Calculations on the (001) surface of SrHN (Cmcm) (13.6 Å film) with optB88-vdW yield an ionization energy of 2.92 eV.

With DFT (PBEsol), we obtain for the nickel antimonate(100) surface (P4$_{2}$/mnm) (4.7 Å film) an ionization energy of 6.71 eV.

Calculations on the K$_{2}$YO$_{6}$I(110) surface (Fm-3m) (8.7 Å film) with hybrid DFT (HSE06) yield an ionization energy of 6.41 eV.

Calculations on the Cd$_{3}$Hg$_{2}$Se$_{5}$(11-20) surface (R3m) (8.6 Å film) with hybrid DFT (HSE06) yield an ionization energy of 6.05 eV.

Calculations on the Gd2S3-type scandium oxide(100) surface (Pnma) (5.6 Å film) with HISS yield an ionization energy of 8.32 eV.

Calculations on the (010) surface of Sr6S5Se (C2/m) (19.1 Å film) with DFT (r2SCAN) yield an ionization energy of 4.21 eV.

With DFT (PBEsol), we obtain for the Na$_{3}$BrI$_{2}$(110) surface (I4/mmm) (9.4 Å film) an ionization energy of 6.05 eV.

With DFT (LDA), we obtain for the (100) surface of Zn5SSe2Te2 (I-4m2) (6.1 Å film) an ionization energy of 5.40 eV.

Calculations on the HfSiC$_{2}$(010) surface (Pmc2$_{1}$) (6.2 Å film) with DFT (LDA) yield an ionization energy of 4.36 eV.

With r²SCAN+rVV10+SOC, we obtain for the Mg$_{5}$CdS$_{6}$(010) surface (C2/m) (16.6 Å film) an ionization energy of 5.15 eV.

With hybrid DFT (HSE06), we obtain for the Pb$_{4}$CdS$_{5}$(100) surface (Immm) (4.1 Å film) (remark: doubtful: the cells may differ in a second way, such as a distortion that only some of them made, so their differences needn't come from the stated change) an ionization energy of 5.32 eV.

With hybrid DFT (HSE06), we obtain for an atomically thin sheet of Sn$_{2}$PtSe$_{6}$ (P-31m) (2 layers) an ionization energy of 6.46 eV.

Calculations on the BeZnS$_{2}$(010) surface (Pmc2$_{1}$) (6.3 Å film) with mTASK yield an ionization energy of 6.26 eV.

With DFT (r2SCAN), we obtain for a sheet of Sb4STe5 an ionization energy of 4.92 eV.

Calculations on the MgHg$_{2}$ZnTe$_{4}$(11-20) surface (R3m) (4.5 Å film) with DFT (PBEsol) yield an ionization energy of 5.28 eV.

With DFT (r2SCAN), we obtain for the (112̄0) surface of AuKCl₂ (P6₃/mmc) (12.4 Å film) an ionization energy of 6.04 eV.

With DFT (PBEsol), we obtain for the InAl$_{3}$BAs$_{5}$(11-20) surface (R3m) (5.9 Å film) an ionization energy of 4.69 eV.

Calculations on the KAuS$_{3}$(001) surface (C2/c) (6.9 Å film) with r²SCAN+D3(BJ)-ATM yield an ionization energy of 4.92 eV.

With r²SCAN+D4, we obtain for an atomically thin sheet of MgCd$_{2}$Cl$_{6}$ an ionization energy of 8.35 eV.

Calculations on the CsIF(110) surface (I4/mmm) (6.2 Å film) with DFT (PBEsol) yield an ionization energy of 5.19 eV.

Calculations on the Ag$_{2}$SnSSe$_{2}$(010) surface (Cmc2$_{1}$) (7.2 Å film) with DFT (PBEsol) yield an ionization energy of 5.37 eV.

Calculations on the BaScIrO$_{6}$(11-20) surface (P312) (10.6 Å film) with DFT (PBEsol) yield an ionization energy of 5.72 eV.

With hybrid DFT (HSE06), we obtain for the lithium oxide(001) surface (P4$_{2}$/mnm) (13.8 Å film) an ionization energy of 5.84 eV.

With hybrid DFT (HSE06), we obtain for the ZnHfN$_{2}$(110) surface (I-42d) (6.6 Å film) an ionization energy of 4.42 eV.